| crystal | symmetry | case | functional | result |
|---|---|---|---|---|
| Mn2Pt8P | P4/mmm | - | DFT (r2SCAN) | intensity reflection coefficient at 450 nm 62 %; intensity reflection coefficient at 550 nm 58 %; intensity reflection coefficient at 633 nm 61 %; intensity reflection coefficient at 650 nm 62 % |
| Cl6 Hg3 Te2 U1 | P2_1/c | - | r2SCAN+rVV10 shifted to the HSE06 gap | refractive index (589 nm, nearly ⊥ bc plane) 2.08; RI at 589 nm (6° from the c axis) 2.16; real part of the refractive index for E ∥ b at 589 nm 2.18 |
| Li1 P1 Rb2 Se4 | Fddd | - | r2SCAN+rVV10 | effective mass of electrons along the crystallographic a axis 1.9 mₑ; electron mass parallel to the c-axis 2.1 mₑ; me*[010] 3.8 mₑ |
| Br4 Cl2 Np1 Rb2 | C2/m | - | r2SCAN+rVV10 shifted to the HSE06 gap | optical absorption edge at 1 μm⁻¹ (direct transitions only) 3.31 eV; calculated E_onset − Eg 0.25 eV; optical absorption edge at 10 μm⁻¹ (direct transitions only) 4.27 eV; optical absorption coefficient for vertical transitions at a wavelength of 589 nm 0.00 per μm; ideal PCE at 0.5 μm absorber thickness (direct transitions only) 1.2 % |
| Rh1 Ru1 V2 | Amm2 | - | DFT (r2SCAN) | second-order elastic constant C11 355 GPa; second-order elastic constant C12 177 GPa; second-order elastic constant C13 193 GPa; second-order elastic constant C22 380 GPa; second-order elastic constant C23 202 GPa; second-order elastic constant C33 327 GPa |
| C11H9N3O2S | P2_1 | - | r2SCAN+rVV10 | atomic volume 11 Å^3/atom |
| Ca2 Ge3 Mg1 Pt4 | P-4m2 | - | DFT (r2SCAN) | average Bader volume of Ca 13.5 Å^3; average Bader volume of Mg 5.8 Å^3; average Bader volume of Pt 26.1 Å^3; average Bader volume of Ge 17.2 Å^3 |
| Na2 Ni2 Pa1 S4 | C2/m | - | r2SCAN shifted to the HSE06 gap | refractive index in the long-wavelength limit 3.37; clamped-ion dielectric permittivity ε(∞) 11.4; index of refraction n for 589 nm light 3.07; double refraction at long wavelengths 1.166; birefringence (λ = 589 nm) 0.676; optical absorption edge at 1 μm⁻¹ (direct transitions only) 0.90 eV |
| Co1 Cr2 Pt9 | P4/mmm | - | DFT (r2SCAN) | DOS(EF) (with SOC) 1.05 per eV per atom; cohesive energy including spin-orbit coupling 5.08 eV per atom |
| Al1 Rh2 Ta1 | I4/mmm | - | DFT (r2SCAN) | interband ε2 averaged over 800–2500 nm 22 |
| Bi2 Cl1 Lu1 O4 | P4/mmm | - | DFT (r2SCAN) | compression modulus 80 GPa |
| Ba3 Gd2 Ir1 O9 | P-3m1 | - | hybrid DFT (HSE06) | calculated Eg (direct) 1.71 eV |
| Al1 O3 Sb1 | R-3 | - | r2SCAN+rVV10 | second-order elastic constant C15 -4.7 GPa |
| La2AgAu4Al3 | P-4m2 | - | DFT (r2SCAN) | unscreened free-carrier plasma energy ħω_p 4.22 eV; minimum Drude plasma frequency over polarization directions 2.95 eV; lowest bulk plasmon energy 11.22 eV; plasmonic FOM (−Re ε/Im ε) at 633 nm 0.44; solar energy absorption of an opaque layer 36 %; VLT (10 nm film) 33 % |
| Au2ZnBi | P21/m | - | DFT (r2SCAN) | compression modulus 90 GPa |
| BaSn6Te8 | P-3 | 119Sn Mössbauer spectrum | r2SCAN+rVV10 | isomer shift at Sn nuclei (CaSnO3 or SnO2 standard) 3.27 mm/s; nuclear quadrupole splitting of Sn 0.20 mm/s; Vzz at the Sn nucleus -2.31 ×10²¹ V/m²; Sn-site field-gradient asymmetry parameter 0.46 |